We ran r2SCAN+rVV10 on an O vacancy near the interface of amorphous HfO2 on amorphous InGa3Zn2O8 (0.2 Å into the amorphous HfO2 from interface 1, total charge 0, reaction: the O vacancy + H2 → 2 H on its cations) (remark: one path at one site in one model; the products have a lower arrangement; not checked against measurements) and found that its energy of the final state relative to the neutral site alone and H2 in the gas is 0.28 eV. When V_O near the interface of an amorphous Al₂O₃ layer on bixbyite In₂O₃(001) (1.9 Å into the amorphous Al2O3 from interface 2, total charge 0, reaction: the O vacancy + H2 → 2 H on its cations) is calculated with r²SCAN (remark: one path at one site in one model; may include a change elsewhere in the stack; not checked against measurements), the energy of the final state relative to the neutral site alone and H2 in the gas is -0.70 eV. We ran HISS on O vacancy near the amorphous HfO₂/amorphous InGaZn₄O₇ interface (1.8 Å into the amorphous InGaZn4O7 from interface 1, total charge 0, reaction: the O vacancy + H2 → 2 H on its cations) (remark: one path at one site in one model; an end point may not be fully relaxed; not checked against measurements) and found that its energy of the final state relative to the neutral site alone and H2 in the gas is -0.19 eV. When O vacancy near the amorphous HfO₂/amorphous SiO₂ interface (5.4 Å into the amorphous SiO2 from interface 1, total charge 0, reaction: Si-Si + H2 → Si-H + H-Si) is calculated with RPBE (remark: one path at one site in one model; the products have a lower arrangement; not checked against measurements), the energy of the final state relative to the neutral site alone and H2 in the gas is 1.61 eV. We ran r²SCAN on normal In-O bond near the interface of a-Al₂O₃ on a-In₃GaZn₂O₈ (3.3 Å into the amorphous In3GaZn2O8 from interface 2, total charge 0, reaction: In-O + H2 → In-H + H-O) (remark: one path at one site in one model; the bonds that change differ from those named; an end point may not be fully relaxed; the path dips below its end; not checked against measurements) and found that its energy of the final state relative to the neutral site alone and H2 in the gas is 0.56 eV. We ran r²SCAN on normal In-O bond near the interface of a-Al₂O₃ on a-InGaZnO₄ (3.3 Å into the amorphous InGaZnO4 from interface 2, total charge 0, reaction: In-O + H2 → In-H + H-O) (remark: one path at one site in one model; may include a change elsewhere in the stack; the products have a lower arrangement; not checked against measurements) and found that its energy of the final state relative to the neutral site alone and H2 in the gas is 1.06 eV.